Task: estimate the HSE06+D3 result for ZrTiSe2H2Br2 (R3m, rhombohedral) (biaxially strained by -2.25% in the (0001) plane, cell otherwise fixed).
Answer: theoretical bandgap energy 2.01 eV